According to r2SCAN, a Zn atom (bonded to 5 O; 3.90 Å from the defect) at interstitial H (charge -1; as a hydroxyl; nearest metals Zn at 2.2 Å, Ga at 2.4 Å, Ga at 2.6 Å, In at 2.7 Å and Ga at 3.1 Å) in a-InGaZnO4 (remark: such values missed their lab check; a learned potential made the glass; the structure isn't a minimum in HSE06; metals trap two of the electrons, and in HSE06 such forms are almost never as stable as charge +1; includes a lasting rearrangement of the glass) has a quadrupole coupling C_Q of ⁶⁷Zn of 10.5 MHz and a field-gradient asymmetry η of 0.32.
According to RPBE//r2SCAN+rVV10, the reaction O-SiMe2(NMe2)* + H2O → O-SiMe2(OH)* + HNMe2 (co-reactant's ligand exchange; following O-H* + SiMe2(NMe2)2 → O-SiMe2(NMe2)* + HNMe2; the grafted Si is bonded to one O of the surface) on amorphous SiO2 with 4.1 OH per nm² (1.45 nm² cell) (remark: not checked against measurements; one patch of a glass that a learned potential made) has an adsorption energy before reaction (negative if bound) of -0.34 eV, a reaction energy (from the separated reactants to the separated products) of -0.70 eV, a reaction energy (from the separated reactants to the adsorbed products, before desorption) of -0.26 eV and a desorption energy of the gaseous product of -0.44 eV.
According to transition-state theory on HSE06-D3(BJ)//r2SCAN+rVV10, dimethylbis(methylcyclopentadienyl)hafnium adsorbed on a full inhibitor layer of acetic acid (bound by AcOH + OH* → C2H3O2* + H2O; 6.7 per nm²), less one molecule per cell, on amorphous HfO2 surface bearing 6.7 OH groups per nm² (simulation cell cross-section 1.19 nm²) (remark: not checked against measurements; one patch of a glass that a learned potential made; with estimated vibrations) has a Arrhenius activation energy of molecular desorption (250 °C) of 0.72 eV, a log10 of the rate constant of molecular desorption in s⁻¹ (150 °C) of 9.8, a log10 of the rate constant of molecular desorption in s⁻¹ (250 °C) of 11.5 and a log10 of the rate constant of molecular desorption in s⁻¹ (350 °C) of 12.6.